With HISS, we obtain for the Al$_{5}$Ni$_{4}$Ru(100) surface in C2/m (11.8 Å film) (remark: doubtful: it includes the strain energy of another functional's geometry) a specific surface energy of 2.1 J m-2.
With DFT (r2SCAN), we obtain for the (11-20) surface of Be2Zr in P6/mmm (9.5 Å film) a specific surface energy of 2.5 J m-2.
Calculations on the (001) surface of Mg3WN3 in Cmcm (4.4 Å film) with DFT (r2SCAN) yield a specific surface energy of 1.1 J m-2.
With MACE-MPA-0 (machine-learned potential), we obtain for the In$_{2}$Pd(100) surface in I4/mcm (9.8 Å film) a specific surface energy of 0.8 J m-2.